Computed values

* Fe8Mn (No. 139): r²SCAN magnetic moment per atom 1.88 μ_B/atom
* MoNi9Zn2 (No. 123): r²SCAN (remark: the magnetic order is undecided) maximum local magnetic moment 0.51 μ_B, saturation magnetization 0.00 T, Fermi-level spin polarization magnitude 0.00 %, min(E_non-FM) − EFM -1 meV per magnetic atom
* monoclinic double perovskite NbO6ScSr2(10-1): r²SCAN surface formation energy 1.31 J/m²
* NiAs-type TeZr: r2SCAN+D4 formation energy -0.98 eV/atom
* Hf5AgSn3 (P63/mcm), (10-11) surface: r2SCAN+rVV10 (remark: perhaps lowered by a distortion) surface formation energy 1.79 J/m²
* Ge4Lu6O17 (No. 13), neutral Lu vacancy: r²SCAN change in net spin moment caused by a single vacancy 1 μ_B
* NbGe (P213): r²SCAN bulk modulus B 170 GPa
* Cu8In4Al4Te15S (P1): r²SCAN theoretical density 5.56 g/cm^3, E_hull (compound itself excluded from the hull) 22 meV atom⁻¹, E_coh per atom 3.29 eV/atom
* CaO6Sb2 (No. 136): r2SCAN+rVV10 magnetic moment per atom 0.00 μ_B/atom
* L11 PdPt (R-3m), (01-15) surface: r2SCAN+rVV10 surface formation energy 2.29 J/m²
* KGe2V3O9 (P63/mmc), (0001) surface: r2SCAN+U ΔE_H* (anion site) -1.28 eV
* BaP10 (Cmc21): HSE magnetic moment per atom 0.00 μ_B/atom
* Ba2Mg7 (No. 166): r²SCAN theoretical density 2.65 g/cm^3, E_hull (compound itself excluded from the hull) 17 meV atom⁻¹, E_coh per atom 1.85 eV/atom, electronic density of states at the Fermi level N(EF) 0.68 per eV per atom
* Ti2ZnN (Cmcm), (150) surface: r2SCAN+rVV10 surface formation energy 2.03 J/m²
* O6ScTa2 (No. 150): r²SCAN theoretical density 8.05 g/cm^3, E_hull (compound itself excluded from the hull) 101 meV atom⁻¹, E_coh per atom 7.29 eV/atom, electronic density of states at the Fermi level N(EF) 0.33 per eV per atom
* CuPrS2 (No. 14): r²SCAN bulk modulus B 78 GPa